{"formula": "BaTa2O6", "sg": "C2/m", "case": "(010) surface, 7.8 Å film", "xc": "SG4", "ionization potential (IP) [eV]": 6.0}
{"formula": "double perovskite Ca2AlTaO6(010) surface", "case": "5.4 Å thick", "xc": "DFT-r2SCAN", "ionization potential (IP) [eV]": 5.2}
{"formula": "Ba2CaTeO6", "sg": "Fm-3m", "case": "(110) surface, 11.8 Å film", "xc": "DFT-PBEsol", "ionization potential (IP) [eV]": 5.4}
{"formula": "monoclinic Ga2Ge2O7(010) surface", "sg": "P21/c", "case": "4.9 Å thick", "xc": "DFT-r2SCAN", "ionization potential (IP) [eV]": 8.0}
{"formula": "GaSF", "case": "cadmium at the gallium position in a sheet, site fraction 1/12", "xc": "DFT-HSE06", "ionization potential (IP) [eV]": 9.0}
{"formula": "orthorhombic SrCa2Te3(001) surface", "sg": "Immm", "case": "20.4 Å thick", "xc": "DFT (LDA)", "ionization potential (IP) [eV]": 4.5}
{"formula": "rhombohedral KInSbH(11-20) surface", "sg": "R3m", "case": "13.6 Å thick", "xc": "DFT-PBEsol", "ionization potential (IP) [eV]": 4.0}
{"formula": "orthorhombic Y2Te3(001) surface", "sg": "Fddd", "case": "6.4 Å thick", "xc": "DFT-r2SCAN", "ionization potential (IP) [eV]": 5.0}
{"formula": "rhombohedral ordered Ba0.5Sr0.5Cl2(11-20) surface", "sg": "R-3m", "case": "10.0 Å thick", "xc": "BLYP", "ionization potential (IP) [eV]": 6.0}
{"formula": "monoclinic SrCuInSe3(010) surface", "sg": "P21/m", "case": "4.0 Å thick", "xc": "DFT-HSE06", "ionization potential (IP) [eV]": 5.8}
{"formula": "monoclinic SrMoO4(001) surface", "sg": "P21/c", "case": "7.0 Å thick", "xc": "HISS", "ionization potential (IP) [eV]": 9.0}
{"formula": "cubic Na2LiRhH6(110) surface", "sg": "Fm-3m", "case": "7.6 Å thick", "xc": "WC", "ionization potential (IP) [eV]": 5.4}
{"formula": "triclinic AuGaBrI3", "sg": "P1", "case": "atomically thin sheet, layer count 1", "xc": "rev-vdW-DF2", "remark": "doubtful", "ionization potential (IP) [eV]": 6.4}
{"formula": "trigonal SrMg2F6(11-20) surface", "sg": "P-31m", "case": "10.5 Å thick", "xc": "DFT-HSE06", "ionization potential (IP) [eV]": 9.9}
{"formula": "hexagonal CaCdPH(11-20) surface", "sg": "P63mc", "case": "4.2 Å thick", "xc": "DFT-HSE06", "ionization potential (IP) [eV]": 5.1}
{"formula": "tetragonal Cs2AgAuCl6(100) surface", "sg": "I4/mmm", "case": "14.4 Å thick", "xc": "DFT (LDA)", "ionization potential (IP) [eV]": 6.4}
{"formula": "trigonal CsTlZn2Sb2(11-20) surface", "sg": "P-3m1", "case": "9.0 Å thick", "xc": "vdW-DF3-opt1", "ionization potential (IP) [eV]": 3.7}
{"formula": "monoclinic SrBiO2Br(010) surface", "sg": "P21/m", "case": "10.6 Å thick", "xc": "DFT-PBEsol", "ionization potential (IP) [eV]": 5.2}
{"formula": "CdSn2O2Br2", "case": "atomically thin sheet", "xc": "DFT-r2SCAN", "ionization potential (IP) [eV]": 6.1}
{"formula": "ZrI2", "case": "chlorine at the iodine position (site 1 of 2) in a sheet, site fraction 1/24", "xc": "WC", "remark": "doubtful", "ionization potential (IP) [eV]": 3.9}
{"formula": "CaI2", "case": "bromine at the iodine position in a sheet, site fraction 1/24", "xc": "HISS", "ionization potential (IP) [eV]": 7.8}
{"formula": "orthorhombic SnSi2Ge3(110) surface", "sg": "Cmc21", "case": "H-passivated thin film, t = 7.9 Å", "xc": "DFT-HSE06", "ionization potential (IP) [eV]": 5.0}
{"formula": "KHS", "sg": "Cmcm", "case": "(100) surface, 7.0 Å film", "xc": "DFT-HSE06", "ionization potential (IP) [eV]": 5.2}
{"formula": "orthorhombic Sc2Te3(001) surface", "sg": "Fddd", "case": "12.2 Å thick", "xc": "DFT (LDA)", "ionization potential (IP) [eV]": 5.2}